We ran DFT-LDA on a bilayer of SnSSe (S-Sn-Se from the bottom) on ZrSe2 sliding from AbC AbC to AbC BcA stacking (sites lettered from the bottom, anions in capitals, strained to a common lattice) (remark: not checked against measurements; rough, as the gap is nearly or fully closed) and found that its change in the electrostatic potential step (vacuum above minus below) is -17.5 mV, its switchable 2D polarization (half the magnitude of the change in the vertical dipole per area) is 0.078 pC/m, its sliding barrier (out of AbC AbC stacking) is 43.75 meV per unit cell, its sliding barrier per area (out of AbC AbC stacking) is 3.685 meV/Å², its sliding barrier (out of AbC BcA stacking) is 4.34 meV per unit cell and its peak interlayer shear stress (out of AbC AbC stacking) is 676 MPa.